Simulation summary

Hf2Co3Ni4 (C2/m)
functional: SevenNet-l3i5 (machine-learned potential)
softest optical mode frequency at q = 0 (negative if unstable): 81.11 cm^-1

Co2Au6Ni (Fmmm)
functional: PET-OMat-S (machine-learned potential)
softest optical mode frequency at q = 0 (negative if unstable): 59.90 cm^-1

LiSrHfNbO6 (F-43m)
functional: MACE-MPA-0+D3(BJ) (machine-learned potential)
softest optical mode frequency at q = 0 (negative if unstable): -234.4 cm^-1

PtIn7 (Fm-3m)
functional: MACE-MPA-0 (machine-learned potential)
softest optical mode frequency at q = 0 (negative if unstable): -46.74 cm^-1

VPtGe (P21/m)
functional: PBEsol
softest optical mode frequency at q = 0 (negative if unstable): 99.61 cm^-1

CoNi3Cu3 (I4mm)
functional: MACE-MPA-0 (machine-learned potential)
softest optical mode frequency at q = 0 (negative if unstable): 82.02 cm^-1

Co4NiVS8 (R3m)
functional: MACE-MPA-0 (machine-learned potential)
softest optical mode frequency at q = 0 (negative if unstable): 104.3 cm^-1

Ba2TiSnO6 (Fm-3m), (001) plane strained biaxially by -0.75%
functional: PBEsol
softest optical mode frequency at q = 0 (negative if unstable): 112.3 cm^-1
mean electronic dielectric constant ε_∞: 5.292
directionally averaged long-wavelength refractive index: 2.300
optical anisotropy Δn (n_e − n_o): -0.002

BaSn3S4 (Cmmm)
functional: PET-OMat-S (machine-learned potential)
softest optical mode frequency at q = 0 (negative if unstable): -134.3 cm^-1

V4Ni3Co (P4/mmm)
functional: SevenNet-0 (machine-learned potential)
softest optical mode frequency at q = 0 (negative if unstable): 84.53 cm^-1

Pb2ZnO3 (P-3m1)
functional: LDA
softest optical mode frequency at q = 0 (negative if unstable): 19.89 cm^-1

K2TiN2 (P-3m1)
functional: PET-MAD-S 1.6 (machine-learned potential)
softest optical mode frequency at q = 0 (negative if unstable): -166.8 cm^-1